First-principles data

Within r2SCAN + SOC, electron transport in Ag1 Al1 Ge1 O4 (I4̄) is found to have a thermopower S with 1e+18 carriers/cm³ at 600 K of -468 μV K⁻¹, a thermopower S with 1e+19 carriers/cm³ at 600 K of -273 μV K⁻¹ and a thermopower S with 1e+20 carriers/cm³ at 600 K of -106 μV K⁻¹.
Within r2SCAN + SOC, electron transport in alpha-CuInSe₂ (remark: The undoped crystal's own electrons and holes change the coefficient by 10 μV/K or more up to 10¹⁸ per cm³ at 300 K, up to 10¹⁸ at 600 K and up to 10¹⁹ at 900 K, and the second set's often at heavier doping and lower temperature too. Those values hang on the gap, and on giving electrons and holes the same relaxation time. r2SCAN can close a real gap) is found to have a thermopower S with 1e+18 carriers/cm³ at 600 K of -73 μV K⁻¹ and a thermopower S with 1e+19 carriers/cm³ at 600 K of -87 μV K⁻¹.
Within r2SCAN + SOC, electrons in CaYCuSeS2 (Cmcm) is found to have a thermopower S with 1e+18 carriers/cm³ at 600 K of -581 μV K⁻¹, a thermopower S with 1e+19 carriers/cm³ at 600 K of -384 μV K⁻¹, a thermopower S with 1e+20 carriers/cm³ at 600 K of -193 μV K⁻¹ and a thermopower S with 1e+21 carriers/cm³ at 600 K of -57 μV K⁻¹.
Within r2SCAN + SOC, electron transport in Ba1 H2 O4 Sn2 (P2₁/m) is found to have a thermopower S with 1e+18 carriers/cm³ at 600 K of -629 μV K⁻¹, a thermopower S with 1e+19 carriers/cm³ at 600 K of -431 μV K⁻¹, a thermopower S with 1e+20 carriers/cm³ at 600 K of -240 μV K⁻¹ and a thermopower S with 1e+21 carriers/cm³ at 600 K of -91 μV K⁻¹.
Within HSE06 + SOC, electron transport in F6 Sc1 Y1 (Fm3̄m) is found to have a thermopower S with 1e+18 carriers/cm³ at 600 K of -816 μV K⁻¹, a thermopower S with 1e+19 carriers/cm³ at 600 K of -617 μV K⁻¹, a thermopower S with 1e+20 carriers/cm³ at 600 K of -419 μV K⁻¹ and a thermopower S with 1e+21 carriers/cm³ at 600 K of -222 μV K⁻¹.
Holes in Ba2 Bi2 O5 (P4/mmm) was studied in r2SCAN + SOC (remark: The undoped crystal's own electrons and holes change the coefficient by 10 μV/K or more up to 10²⁰ per cm³ at 300 K, up to 10²⁰ at 600 K and up to 10²⁰ at 900 K, and the second set's often at heavier doping and lower temperature too. Those values, of which some even have their sign reversed, hang on the overlap, and on giving electrons and holes the same relaxation time. r2SCAN can close a real gap. HSE06 gives these bands no gap), where its thermopower S with 1e+18 carriers/cm³ at 600 K equals -25 μV K⁻¹, its thermopower S with 1e+19 carriers/cm³ at 600 K equals -25 μV K⁻¹, its thermopower S with 1e+20 carriers/cm³ at 600 K equals -21 μV K⁻¹ and its thermopower S with 1e+21 carriers/cm³ at 600 K equals 22 μV K⁻¹.
Holes in Au2 Ba1 S4 Sn1 (I222) was studied in r2SCAN + SOC (remark: The undoped crystal's own electrons and holes change the coefficient by 10 μV/K or more up to 10¹⁸ per cm³ at 900 K, and the second set's often at heavier doping and lower temperature too. Those values hang on the gap, and on giving electrons and holes the same relaxation time. r2SCAN usually makes a gap too narrow. HSE06 gives these bands a gap of 1.46 eV), where its thermopower S with 1e+18 carriers/cm³ at 600 K equals 534 μV K⁻¹, its thermopower S with 1e+19 carriers/cm³ at 600 K equals 338 μV K⁻¹, its thermopower S with 1e+20 carriers/cm³ at 600 K equals 154 μV K⁻¹ and its thermopower S with 1e+21 carriers/cm³ at 600 K equals 37 μV K⁻¹.
Electrons in S4I2O15 (P1) was studied in r2SCAN + SOC, where its thermopower S with 1e+18 carriers/cm³ at 600 K equals -721 μV K⁻¹, its thermopower S with 1e+19 carriers/cm³ at 600 K equals -522 μV K⁻¹, its thermopower S with 1e+20 carriers/cm³ at 600 K equals -322 μV K⁻¹ and its thermopower S with 1e+21 carriers/cm³ at 600 K equals -110 μV K⁻¹.
Within r2SCAN + SOC, electrons in Ag2BeSnTe4 (I-42m) (remark: The undoped crystal's own electrons and holes change the coefficient by 10 μV/K or more up to 10²⁰ per cm³ at 300 K, up to 10²⁰ at 600 K and up to 10²⁰ at 900 K, and the second set's often at heavier doping and lower temperature too. Those values hang on the overlap, and on giving electrons and holes the same relaxation time. r2SCAN can close a real gap) is found to have a thermopower S with 1e+18 carriers/cm³ at 600 K of -10 μV K⁻¹, a thermopower S with 1e+19 carriers/cm³ at 600 K of -14 μV K⁻¹, a thermopower S with 1e+20 carriers/cm³ at 600 K of -50 μV K⁻¹ and a thermopower S with 1e+21 carriers/cm³ at 600 K of -59 μV K⁻¹.
Electrons in SrPdF6 (R-3) was studied in HSE06 + SOC (remark: The electrons are so heavy that they may hop rather than move in bands, which the calculation assumes), where its thermopower S with 1e+18 carriers/cm³ at 600 K equals -836 μV K⁻¹, its thermopower S with 1e+19 carriers/cm³ at 600 K equals -638 μV K⁻¹, its thermopower S with 1e+20 carriers/cm³ at 600 K equals -440 μV K⁻¹ and its thermopower S with 1e+21 carriers/cm³ at 600 K equals -242 μV K⁻¹.
Electron transport in Ba1 O4 Si1 Zn1 (P6₃) was studied in r2SCAN + SOC, where its thermopower S with 1e+18 carriers/cm³ at 600 K equals -488 μV K⁻¹, its thermopower S with 1e+19 carriers/cm³ at 600 K equals -294 μV K⁻¹ and its thermopower S with 1e+20 carriers/cm³ at 600 K equals -126 μV K⁻¹.
Within HSE06 + SOC, electron transport in Na1 Nb1 S2 (P6₃/mmc) is found to have a thermopower S with 1e+18 carriers/cm³ at 600 K of -683 μV K⁻¹, a thermopower S with 1e+19 carriers/cm³ at 600 K of -485 μV K⁻¹, a thermopower S with 1e+20 carriers/cm³ at 600 K of -291 μV K⁻¹ and a thermopower S with 1e+21 carriers/cm³ at 600 K of -119 μV K⁻¹.